Computed values

| Formula | Symmetry | Functional | Result |
|---|---|---|---|
| WTh3N6 | Cmc2_1, #36 | DFT (r2SCAN) | mean atoms-in-molecules (AIM) basin volume for Th 18.9 Å³; mean atoms-in-molecules (AIM) basin volume for W 12.7 Å³; mean atoms-in-molecules (AIM) basin volume for N 15.4 Å³ |
| SrTa2O11P2 | R-3m, #166 | r2SCAN shifted to the HSE06 gap | long-wavelength limit of the optical refractive index n_∞ 1.82; ε_inf 3.31; refractive index at a wavelength of 589 nm 1.86; Δn (long-wavelength limit) 0.005; Δn(589 nm) 0.015; Abbe's number 30 |
| AgCu2NiSc4 | R-3m, #166 | DFT (r2SCAN) | Sc 3d electron count per atom (filled states) 1.9; band center ε_3d − E_F of occupied Sc states -1.88 eV; Ni 3d electron count per atom (filled states) 8.9; band center ε_3d − E_F of occupied Ni states -2.05 eV; Cu 3d electron count per atom (filled states) 9.7; band center ε_3d − E_F of occupied Cu states -3.31 eV |
| Y2CS | R3m, #160 | DFT (r2SCAN) | effective mass of conduction electrons within the a–b plane 0.27 m0; effective electron mass in the c direction 0.56 m0 |
| CaAg4In4 | I4/m | DFT (r2SCAN) | C_abs/V of a small sphere in water (400–700 nm) 10 μm²/μm³; C_abs/V of a small sphere in water (700–1350 nm) 3.0 μm²/μm³ |
| ErDyO2Br2 | P4mm, #99 | r2SCAN+rVV10 | volume per atom 19.8 Å³ per atom |
| AlBa2SbSe5 | Cmc2_1, #36 | r2SCAN+rVV10 | B/G 2.00; longitudinal wave velocity 3.62 km s⁻¹; shear-wave speed c_s 1.98 km s⁻¹; average sound velocity 2.21 km s⁻¹; T_D 214 K; minimum lattice contribution to the thermal conductivity 0.45 W/m-K |
| In5Ba | Cmmm, #65 | DFT (r2SCAN) | plasma energy 5.07 eV; v_F,rms 8.17 ×10⁵ m/s; ρλ 17.0 ×10⁻¹⁶ Ω m²; lowest free-carrier plasma energy 3.99 eV; ω_p,max 5.55 eV; resistivity–mean free path product along the best axis 14.6 ×10⁻¹⁶ Ω m² |
| Ag9Zn2Ga | P4/mmm | DFT (r2SCAN) | electric field gradient V_zz at Zn 0.23 ×10²¹ V/m²; asymmetry parameter η of the Zn EFG tensor 0.00; magnitude of C_Q(Zn) 0.677 MHz; highest Zn NQR frequency 0.203 MHz; electric field gradient V_zz at Ga -0.36 ×10²¹ V/m²; asymmetry parameter η of the Ga EFG tensor 0.00 |
| Pt2Pd3Fe4 | C2/m, #12 | DFT (r2SCAN) | net magnetization 1.34 T; spin polarisation P(E_F) -68 % |
| LuRhIn5 | P4/mmm | DFT (r2SCAN) | Lu 5d electron count per atom (filled states) 2.5; band center ε_5d − E_F of occupied Lu states -2.66 eV; Lu 4f electron count per atom (filled states) 14; band center ε_4f − E_F of occupied Lu states -5.61 eV; Rh 4d electron count per atom (filled states) 8.5; band center ε_4d − E_F of occupied Rh states -2.59 eV |
| In2SiF6 | P63mc | hybrid DFT (HSE06) | calculated minimum direct band gap 4.66 eV; calculated E_g (with SOC) 4.63 eV |
| Sr3NiNb2O9 | P-3m1 | r2SCAN+U | C11 273 GPa; C12 101 GPa; C13 101 GPa; C33 279 GPa; C44 84.8 GPa; C14 -1.6 GPa |
| NaRb2AsBr6 | P2_1/c, #14 | r2SCAN+rVV10 | volume per atom 31.9 Å³ per atom |
| Ce2HSe2F | P-6m2, #187 | DFT (r2SCAN) | electric field gradient V_zz at H -0.34 ×10²¹ V/m²; asymmetry parameter η of the H EFG tensor 0.03; magnitude of C_Q(H) 0.024 MHz; highest H NQR frequency 0.018 MHz; electric field gradient V_zz at Se 3.32 ×10²¹ V/m²; asymmetry parameter η of the Se EFG tensor 0.08 |
| Co2FeTi8 | C2/m, #12 | DFT (r2SCAN) | unscreened Drude plasma frequency ħω_p 2.37 eV; smallest eigenvalue of the unscreened plasma frequency tensor 1.94 eV; energy of the lowest plasmon mode 16.47 eV; solar absorptance of an opaque sample 42 %; fraction of daylight transmitted by a 10-nm-thick film 15 %; bandwidth of hyperbolic dispersion 0.00 eV |